First-principles data

Formula & Method & Remark & Substitutional ruthenium–iridium vacancy pair energy relative to the most stable ruthenium state there [eV] \\
\hline
Ru diffusion in bulk fcc Ir & r2SCAN & this method missed its lab check; not relaxed in its magnetic state & 1.66 \\